## O vacancy in the vicinity of the a-InGaZn4O7/a-HfO2 interface, 4.0 Å into the amorphous InGaZn4O7 from interface 1, at a site bonded to 1 In + 3 Zn
HSE06 results
remark: one site in one model; a metastable level; the glass itself may hold the carrier; not converged with the cell's size; this method missed its lab check; includes rebonding
Franck–Condon (vertical) transition level from charge +1 to 0, above E_v of a-InGaZn4O7: 2.97 eV
lattice relaxation energy following the vertical +1 → 0 transition: 0.92 eV
Franck–Condon (vertical) transition level from charge 0 to +1, above E_v of a-InGaZn4O7: 0.82 eV
lattice relaxation energy following the vertical 0 → +1 transition: 1.23 eV
mass-weighted displacement ΔQ between charge states +1 and 0: 11.3 amu^½ Å

## an O vacancy near the interface of amorphous Al2O3 on amorphous InGaZn4O7, 0.4 Å into the amorphous Al2O3 from interface 2, at a site bonded to 2 Al + 1 In
HSE06 results
remark: one site in one model; a metastable level; this method missed its lab check; includes rebonding
Franck–Condon (vertical) transition level from charge +1 to 0, above E_v of a-InGaZn4O7: 3.12 eV
lattice relaxation energy following the vertical +1 → 0 transition: 0.91 eV
Franck–Condon (vertical) transition level from charge 0 to +1, above E_v of a-InGaZn4O7: 0.74 eV
lattice relaxation energy following the vertical 0 → +1 transition: 1.48 eV
mass-weighted displacement ΔQ between charge states +1 and 0: 6.2 amu^½ Å